Ga2MgSiO6 in R3; r2SCAN; E_f -2.53 eV/atom
Al3Nb4 in P6/mmm; RPA@r2SCAN (remark: doubtful: it includes the strain energy of another functional's geometry); E_f -0.29 eV/atom
Mo3HfN2 in P4mm; rSCAN (remark: doubtful: it includes the strain energy of another functional's geometry); E_f -0.82 eV/atom
Al2Pd5U in I4/mmm; LDA; E_f -0.66 eV/atom
NaScRuH6 in F-43m; r2SCAN; E_f -0.50 eV/atom
Cs3RhClF5 in Cm; r2SCAN; E_f -2.45 eV/atom
Al5InP6 in C222; LDA (remark: doubtful: it includes the strain energy of another functional's geometry); E_f -0.56 eV/atom
SnCaCs2O4 in P2/m; r2SCAN+D3(BJ) (remark: doubtful: it includes the strain energy of another functional's geometry); E_f -2.09 eV/atom
Zr4C in Pm-3m; r2SCAN; E_f -0.32 eV/atom
RbNaCu4Cl4I2 in Pm; PET-MAD-S 1.6 (machine-learned potential); E_f -1.02 eV/atom
ZnPt6W in P4/mmm; SevenNet-0 (machine-learned potential); E_f -0.34 eV/atom
TiHfS4 in C2/m; LAK (remark: doubtful: it includes the strain energy of another functional's geometry); E_f -1.66 eV/atom